| formula | space group | system | theory | ionization energy [eV] |
|---|---|---|---|---|
| PtSSe | - | 2D sheet | HISS | 6.71 |
| Tl5BiSe4 | C2/m | (010) surface, 4.3 Å film | DFT (PBEsol) | 4.29 |
| MnCa2O4 | - | (010)-oriented film, roughly 14 angstroms thick, using the ordered phase's crystallographic axes | DFT (r2SCAN) | 4.49 |
| alpha-TeO2(101) surface | - | 4.1 Å slab | TM | 5.83 |
| AgLaSrSTe2(010) surface | #63 | 14.4 Å slab | r2SCAN+D3(BJ)-ATM | 3.92 |
| SnCd2Pb2Se5(100) surface | #166 | 10.7 Å slab | DFT (r2SCAN) | 4.49 |
| In2AlBSb4 | Cm | (010) surface, 10.7 Å film | hybrid DFT (HSE06) | 4.89 |
| Sr2ZnPBi(010) surface | #11 | 6.7 Å slab | PBEsol+D3(BJ) | 3.87 |